Formula & System & Functional & Remark & Result \\
\hline
Fm-3m NiSi2(111) on P63/mmc Lu(10-11) & - & r2SCAN+rVV10 & - & work of separation W_sep 3.44 J m-2; shortest nearest-neighbour distance across the interface 2.62 Å; work function difference (NiSi₂ minus Lu) 1.26 eV \\
scandium nitride (001) covered by strontium(111) & - & r2SCAN+rVV10 with HSE06 band edges & - & Ec − EF at the interface -0.55 eV \\
P2/c ScNbO4(010) on Pna21 BeSiN2(010) & - & r2SCAN+rVV10 & - & work of separation W_sep 2.60 J m-2; shortest nearest-neighbour distance across the interface 1.64 Å; interface dipole (ID) -0.77 eV \\
cadmium sulfide (0001)–tungsten disilicide interface & - & r²SCAN & - & interfacial energy 1.64 J m-2 \\
cubic zirconium oxysulfide (100) on a monoclinic Ba₂ZnO₃(001) substrate & - & r2SCAN+rVV10 & - & work of separation W_sep 2.07 J m-2; shortest nearest-neighbour distance across the interface 1.94 Å; interface dipole (ID) 1.45 eV \\
Ta₃Sb/amorphous silica gate stack & - & r2SCAN with HSE06 band edges & a learned potential made the glass; doubtful & EF − Ev at the interface 4.743 eV \\
orthorhombic Cu₃Sn(001) on a trigonal tin diselenide (0001) substrate & - & r2SCAN+rVV10 & - & shortest nearest-neighbour distance across the interface 2.58 Å; interface dipole (ID) -0.68 eV \\
orthorhombic scandium digermanide (021) on a tetragonal titanium aluminide (110) substrate & - & r2SCAN+rVV10 & - & work of separation W_sep 2.85 J m-2; shortest nearest-neighbour distance across the interface 2.52 Å; work function difference (ScGe₂ minus TiAl) 0.49 eV \\
monolayer phosphorene on VN(100) & - & r2SCAN+rVV10 & - & unrelaxed work of adhesion 0.823 J m-2; interlayer distance 2.863 Å; WF of the contact 3.804 eV; vacuum level shift on adding the 2D layer 0.517 eV \\
amorphous Ca0.6Si0.4O1.2N0.13 on 4H-SiC & - & r2SCAN with hybrid band edges & a learned potential made the glass; this method failed a lab check: barrier for electrons & conduction band offset of Ca₀.₆Si₀.₄O₁.₂N₀.₁₃ with respect to 4H-SiC 0.475 eV \\
potassium tantalate/bismuth scandate heterojunction (substrate: KNbO₃(001)) & - & a dielectric-dependent hybrid+SOC & this method failed a lab check: barrier for electrons & conduction band offset of BiScO₃ with respect to KTaO₃ 0.540 eV \\
molybdenum trioxide/tungsten diselenide vdW heterojunction & - & r2SCAN+rVV10 & unreliable, as it has next to no gap & interlayer binding energy per unit area 13.41 meV/Å^2 \\
Si-terminated pentatungsten trisilicide (110) covered by antimony(0001) & - & r2SCAN+rVV10 & - & work of separation W_sep 0.88 J m-2; work of adhesion (capped at twice the metal surface energy) 0.60 J m-2; Young's contact angle 0 °; interfacial distance 1.90 Å \\
hexagonal BaAgSb(101̄0)/half-Heusler yttrium platinum antimonide (100) interface & - & r2SCAN+rVV10 with HSE06 band edges & - & valence band offset of BaAgSb with respect to YPtSb 0.24 eV; conduction band offset of BaAgSb with respect to YPtSb -0.05 eV \\
Fm-3m GdSb(100) on Pnma GeS(100) & - & r2SCAN+rVV10 & this method failed a lab check: work of separation & work of separation W_sep 0.62 J m-2 \\
trigonal titanium ditelluride (0001) on a hexagonal gallium nitride (0001)A substrate & - & r2SCAN+rVV10 & - & shortest nearest-neighbour distance across the interface 1.93 Å; interface dipole (ID) 0.24 eV \\
3C-SiC(110)–Pd₂Ga interface & - & r²SCAN & - & interfacial energy 2.01 J m-2 \\
Sr₀.₅Pb₀.₅Hf₀.₂₅Ti₀.₇₅O₃/lanthanum scandate heterojunction (substrate: Sr₀.₅Pb₀.₅Hf₀.₂₅Ti₀.₇₅O₃(001)) & - & a dielectric-dependent hybrid+SOC & this method failed a lab check: barrier for electrons & conduction band offset of LaScO₃ with respect to Sr₀.₅Pb₀.₅Hf₀.₂₅Ti₀.₇₅O₃ 2.690 eV \\
amorphous SiO2/largely crystalline HfO2 with an oxide layer of 75% Nb and 25% Sc & - & r2SCAN with HSE06's opening & a learned potential made the glass & calculated slab band gap 4.148 eV \\
ScIn3 on AlGaN2(0001) & - & r²SCAN & - & interfacial energy 0.50 J m-2 \\
I-42m Cu2ZnGeS4(001) on Fm-3m ScN(100) & - & r2SCAN+rVV10 with HSE06 band edges & - & valence band offset of Cu₂ZnGeS₄ with respect to ScN -0.03 eV; conduction band offset of Cu₂ZnGeS₄ with respect to ScN 0.71 eV \\
c-BN(001)–V₃Pt interface & - & r2SCAN with HSE06 band edges & this method failed its lab check & Ec − EF at the interface 3.39 eV; EF − Ev at the interface 2.39 eV \\
ML hafnium disulfide in contact with niobium nitride (100) & - & r2SCAN+rVV10 with HSE06 band edges & this method failed a lab check: a barrier's change between two contacts, against spectra & Ec − EF at the interface 0.251 eV; EF − Ev at the interface 1.802 eV \\
tetragonal zirconium silicon selenide (001)/orthorhombic bismuth sulfide (100) interface & - & r2SCAN+rVV10 with HSE06 band edges & this method failed a lab check: a barrier's change between two metals on one substrate & EF − Ev at the interface 1.38 eV \\
tetragonal Cu₂ZnSiTe₄(001) on a L-Mg₂NF(001) substrate & - & r2SCAN+rVV10 & - & work of separation W_sep 0.97 J m-2; shortest nearest-neighbour distance across the interface 1.95 Å; interface dipole (ID) 1.08 eV \\
zirconium carbide (001) covered by CuZn(110) & - & r2SCAN+rVV10 & - & work of separation W_sep 2.27 J m-2; work of adhesion (capped at twice the metal surface energy) 2.27 J m-2; Young's contact angle 66 °; interfacial distance 2.32 Å \\
interfacial Pt occupying the Ni site in the NiSi₀.₅Ge₀.₅(010)/Si₀.₅Ge₀.₅(001) junction & 1.62×10¹⁴ cm⁻² & r²SCAN & an idealized interface; this method failed its lab check & n-type Schottky barrier ΦBn 0.51 eV; hole Schottky barrier height 0.09 eV \\
amorphous Ga₀.₆Al₀.₄O₁.₅/3C-SiC & - & r2SCAN with hybrid band edges & a learned potential made the glass; this method failed its lab check & conduction band offset of Ga₀.₆Al₀.₄O₁.₅ with respect to 3C-SiC 0.498 eV; valence band offset of 3C-SiC with respect to Ga₀.₆Al₀.₄O₁.₅ 2.665 eV \\
In₀.₇₅Al₀.₀₆₂₅Ga₀.₁₈₇₅As/In₀.₆₂₅Ga₀.₃₇₅As heterojunction (substrate: InP(001)) & - & HSE06+SOC & - & conduction band offset of In₀.₆₂₅Ga₀.₃₇₅As with respect to In₀.₇₅Al₀.₀₆₂₅Ga₀.₁₈₇₅As -0.030 eV; valence band offset of In₀.₇₅Al₀.₀₆₂₅Ga₀.₁₈₇₅As with respect to In₀.₆₂₅Ga₀.₃₇₅As 0.008 eV; calculated energy gap of In₀.₇₅Al₀.₀₆₂₅Ga₀.₁₈₇₅As 0.558 eV; calculated energy gap of In₀.₆₂₅Ga₀.₃₇₅As 0.536 eV \\
rhombohedral SrSn₂As₂(0001) on a chalcopyrite-type CuPN₂(110) substrate & - & r2SCAN+rVV10 & this method failed a lab check: work of separation & work of separation W_sep 0.93 J m-2 \\
P4/nmm HfSiS(001) on Fm-3m Co2FeAl(100) & - & r2SCAN+rVV10 & - & work of separation W_sep 2.06 J m-2; shortest nearest-neighbour distance across the interface 2.09 Å; work function difference (HfSiS minus Co₂FeAl) 0.62 eV \\
tetragonal cadmium tin arsenide (110)/cubic beryllium sulfide (110) interface & - & r2SCAN+rVV10 with HSE06 band edges & - & valence band offset of CdSnAs₂ with respect to BeS 1.61 eV; conduction band offset of CdSnAs₂ with respect to BeS -2.27 eV \\